Simulation summary

Crystal & Space group & System & Method & Result \\
\hline
geikielite (MgTiO3) & R-3 & - & hybrid DFT (HSE06) & HSE06 conduction-band complexity factor 7.6; smallest principal electron effective mass (HSE06) 3.32 mₑ; HSE06 conduction-band effective mass in the heavy-mass direction 9.90 mₑ; smallest HSE06 direct gap between the first and second conduction bands near the band edge 0.02 eV; assured N$_v$*K* for electrons (HSE06) 7.6; assured DOS mass m$_d$* for electrons from HSE06 13.61 mₑ \\
monoclinic Cu$_2$Ga$_2$TeS$_3$ & C2 & - & r2SCAN+rVV10 & K$_0$ 79 GPa \\
cubic thallium niobium oxide (Tl$_4$Nb$_4$O$_{13}$) & F$\bar{4}$3m & - & DFT (r2SCAN) & shear modulus of elasticity 75 GPa; Young's modulus (Y) 192 GPa \\
tetragonal LiGa$_3$As$_2$Te$_2$ & P$\bar{4}$m2 & - & DD-r2SCANH with spin-orbit coupling & theoretical energy gap 1.38 eV \\
rhombohedral copper tantalum oxide (CuTaO$_3$) & R$\bar{3}$c & - & a search for surface states (r2SCAN) & theoretical energy range of the band gap covered by surface states 0.00 eV; theoretical energy by which filled surface states extend into the bandgap 0.00 eV; theoretical extension of empty surface states into the gap from the conduction band edge 0.00 eV \\
monoclinic Na$_2$Zr$_4$(NO$_4$)(PO$_4$)$_5$ & C2 & no spin & hybrid DFT (HSE06) & theoretical smallest direct band-gap energy E$_g$,dir 5.89 eV; crystal density 3.20 g/cm3 \\
tetragonal Sc$_4$NiAg$_3$ intermetallic & P4/mmm & - & DFT (r2SCAN) & shear modulus of elasticity 34 GPa; Young's modulus (Y) 90 GPa \\
hexagonal Sc$_3$Rh$_2$Hg$_3$ intermetallic & P$\bar{6}$2m & - & DFT (r2SCAN) & magnetic moment 0.00 Bohr magnetons per atom \\